Simulation summary

Calculations on the Σ19(116) GB of Mo decorated with S in interstice 1 with LDA (CP2K, on a learned potential's structure) yield a specific resistance of 1.164 fΩ m².